DFT results

When tetragonal Rh4NiAuZn6 in I4/mmm, no. 139 is calculated with DFT (PBEsol), the ΔEf is -0.3 eV per atom.

When hexagonal Nb3InO9 in P6mm, no. 183 (lattice fixed to that of W3InO9) is calculated with MVS, the calculated electronic band gap is 0.0 eV.

When Pb2Cd3S4Se in R3m is calculated with DFT-LDA (remark: doubtful), the CBM effective mass is 0.23 m_0.

We ran r²SCAN+D3(BJ) on monoclinic VPtTe4 in P2/m, no. 10 and found that its volumetric mass density is 8.117 g cm⁻³, its mean NN distance is 2.699 Å, its lattice parameter a is 5.797 Å, its unit-cell edge length b is 3.875 Å, its lattice parameter c is 6.889 Å and its conventional unit cell angle β is 90.61 degrees.

When cubic Be4FePb in F-43m, no. 216 is calculated with DFT-LDA, the DOS within ~0.2 eV of EF is 0.204 states/eV per atom.

We ran DFT (PBEsol) on tetragonal Mg4MnPd5 in P4/mmm, no. 123 (remark: not the ground state) and found that its spin polarisation near the Fermi level is -12.97 % and its largest local spin magnetic moment μ_spin is 3.886 Bohr magnetons.

We ran PBEsol+D3 on monoclinic Sr2LuInTe4 in P2/m, no. 10 and found that its average volume per atom is 33 Å³ per atom.

We ran MACE-MPA-0 (machine-learned potential) on rocksaline MgWN2 and found that its B0 is 159 GPa.

We ran HISS on tetragonal Na2SiMoN4 in I-4, no. 82 (+4.5% biaxial strain parallel to (001), zero out-of-plane strain) and found that its CBM effective mass is 1.18 m_0.

When tetragonal Cd5OTe4 in I-4m2, no. 119 is calculated with r2SCAN meta-GGA, the CBM effective mass is 0.08 m_0.

We ran DFT (PBEsol) on cubic Mo7Co in Im-3m, no. 229 and found that its wavenumber of the lowest-lying optical phonon at the Brillouin zone centre (negative if imaginary) is 113.6 cm-1.

We ran r²SCAN+D3(BJ) on trigonal Pt3ZrTeSe7 in P3m1, no. 156 (+1.5% uniaxial deformation along [11-20]) and found that its DOS within ~0.4 eV of EF is 0.246 states/eV per atom, its strain energy is 1.923 meV atom⁻¹ and its applied uniaxial stress (σ > 0 for tension) is 1.722 GPa.

When rhombohedral Co2Fe3Ni2 in R3m, no. 160 is calculated with r2SCAN meta-GGA, the calculated electronic band gap is 0.0 eV.

When trigonal Ga4NP3 in P3m1, no. 156 (at a pressure of 6 GPa) is calculated with HSE06 hybrid DFT, the calculated electronic band gap is 0.2 eV.

We ran HSE06 hybrid DFT on tetragonal Ti2Cu3 in P4/nmm, no. 129 ([100], [001] shear strain component = +3.38%) and found that its DOS within ~0.2 eV of EF is 0.287 states/eV per atom, its spin polarisation near the Fermi level is -0.93 %, its largest local spin magnetic moment μ_spin is 0.475 Bohr magnetons, its strain energy is 4.151 meV atom⁻¹ and its shear stress component is 2.813 GPa.

We ran r2SCAN meta-GGA on tetragonal Zr4CuIn3 in P4/mmm, no. 123 (lattice fixed to that of Zr4AuIn3) and found that its DOS within ~0.2 eV of EF is 0.576 states/eV per atom, its G_VRH is 46.09 GPa, its Hill Young's modulus EH is 118.4 GPa, its c11 is 151.9 GPa, its c12 is 55.99 GPa and its c13 is 67.67 GPa.

When orthorhombic KHg2Cl5 in Immm, no. 71 is calculated with vdW-DF-cx (remark: doubtful: it relaxed to a cell whose proportions differ from the given one's by over 8%), the CBM effective mass is 0.30 m_0.

We ran r2SCAN meta-GGA on tetragonal SrMnAlIn2 in P4/mmm, no. 123 (remark: not the ground state; doubtful) and found that its wavenumber of the lowest-lying optical phonon at the Brillouin zone centre (negative if imaginary) is 63.02 cm-1.

We ran r2SCAN meta-GGA on orthorhombic Y2GaAl4Si in Amm2, no. 38 and found that its B0 is 77 GPa.

When cubic SbBi3 in Im-3m, no. 229 is calculated with DFT (PBEsol) (remark: without LO-TO splitting), the highest phonon wavenumber at q = 0 (without LO–TO splitting) is 81 cm-1.

When orthorhombic SrPd5Ga2 in Immm, no. 71 (+1.2% (100) biaxial strain) is calculated with HSE06 hybrid DFT, the average volume per atom is 18 Å³ per atom.

We ran r2SCAN meta-GGA on cubic Ba3IrO6 in Fm-3m, no. 225 and found that its largest local spin magnetic moment μ_spin is 1.684 Bohr magnetons.

We ran r²SCAN+rVV10 on monoclinic Na2InNiF8 in P2/m, no. 10 (remark: doubtful: it includes the strain energy of another functional's geometry) and found that its ΔEf is -2.6 eV per atom.

When rhombohedral GeSnO3 in R3m, no. 160 is calculated with MACE-MPA-0 (machine-learned potential), the ΔEf is -1.5 eV per atom.

When orthorhombic LaCuAg3Si2 in Amm2, no. 38 (+1.5% (001) biaxial strain) is calculated with DFT (PBEsol), the DOS within ~0.2 eV of EF is 0.337 states/eV per atom and the mean biaxial stress (tension positive) is 1.599 GPa.

We ran N12-SX on tetragonal LiCuBi2O2S2 in P-4m2, no. 115 and found that its strong-absorption onset (α = 10 μm⁻¹) is 3.052 eV, its reflectivity R(λ = 589 nm) is 27.33 %, its real refractive index (589 nm) is 3.186, its absorption index k at 589 nm is 0.122, its real refractive index (193 nm) is 2.600 and its absorption index k at 193 nm is 1.850.

We ran PET-OMat-S (machine-learned potential) on orthorhombic ordered PbS0.25Se0.75 in Cmmm, no. 65 and found that its G_VRH is 23.53 GPa, its Hill Young's modulus EH is 60.39 GPa, its Poisson's ratio (Voigt–Reuss–Hill average) is 0.283, its polycrystalline P-wave velocity is 3.161 km/s, its polycrystalline transverse sound velocity is 1.739 km/s and its θD from the mean sound velocity is 187.2 K.

When Ba2InGaO5 in Cm (-0.5% biaxial strain in the (001) plane) is calculated with DFT (PBEsol), the mh* (harmonic average over directions) is 3.529 m_0, the strain energy is 0.455 meV atom⁻¹ and the mean biaxial stress (tension positive) is -0.764 GPa.

When monoclinic TaHfC2 in C2/m, no. 12 is calculated with r2SCAN meta-GGA, the volumetric mass density is 13.57 g cm⁻³, the mean NN distance is 2.251 Å, the lattice parameter a is 10.66 Å, the unit-cell edge length b is 3.213 Å, the lattice parameter c is 9.082 Å and the conventional unit cell angle β is 115.2 degrees. In the lab, Ta0.5Hf0.5C (alloy, rock salt, Fm-3m) shows a density of 13.6 g/cm³ (X-ray diffraction).

When trigonal Ce2STeH2 in P-3m1, no. 164 is calculated with SevenNet-l3i5 (machine-learned potential), the wavenumber of the lowest-lying optical phonon at the Brillouin zone centre (negative if imaginary) is 77.99 cm-1.

We ran HSE06+D3(BJ) on trigonal ordered Ga0.875Al0.125S in P3m1, no. 156 and found that its calculated electronic band gap is 2.0 eV.

When rhombohedral BaAl2TiO6 in R-3, no. 148 is calculated with DFT (PBEsol), the ΔEf is -3.1 eV per atom.